hybrid DFT (HSE06) gives substitutional S paired with substitutional Ge (S<sub>C</sub>–Ge<sub>C</sub>) in diamond (carbon) (charge -1, spin 1/2, about Cs symmetry, nucleus: C with 3 C at 1.50 Å and 1 S at 1.97 Å, with the most spin) a principal ¹³C hyperfine coupling constant of smallest magnitude of 166 MHz, a principal ¹³C hyperfine coupling constant of intermediate magnitude of 168 MHz, a largest-magnitude principal component of the carbon-13 HFC tensor of 281 MHz and a core-polarization contribution to the ¹³C isotropic hyperfine coupling constant of -43.9 MHz. hybrid DFT (HSE06) gives a substitutional Cl impurity at the C site paired with a substitutional B impurity at the Si site (Cl<sub>C</sub>–B<sub>Si</sub>) in 4H-silicon carbide (4H polytype, charge -1, spin 1/2, on the hexagonal site of C and the quasi-cubic site of Si, about C1 symmetry, nucleus: C with 4 Si at 1.83 to 1.90 Å, 1.83 Å from the atom with the most spin) a principal ¹³C hyperfine coupling constant of smallest magnitude of 20.0 MHz, a principal ¹³C hyperfine coupling constant of intermediate magnitude of 20.3 MHz, a largest-magnitude principal component of the carbon-13 HFC tensor of 26.9 MHz and a core-polarization contribution to the ¹³C isotropic hyperfine coupling constant of -0.61 MHz.